Simulation summary

We ran HSE06-D3(BJ)//r²SCAN+rVV10 on the etch step (*O)SiCl3 + HCl(g) + H2O(g) → *OH + H2O(g) + SiCl4(g) (HCl breaking the last Si-O back bond, with H2O as the proton's relay; once the site has reacted with 2 HCl) on α-cristobalite SiO2(101) slab terminated by 4.9 single Si–OH groups per nm² of surface (cell area 1.63 nm²) (remark: r2SCAN+rVV10 missed its lab check on barriers; a higher saddle may lie on the way; a proton is already shared or passed in the adsorbed state; other bonds change too; the saddle covers only a later part of the step; the saddle covers only part of the step) and found that its reaction barrier measured from the adsorbed initial state is 2.12 eV and its max(E_later − E_earlier) over all pairs of states on the reaction pathway, desorption included is 2.12 eV.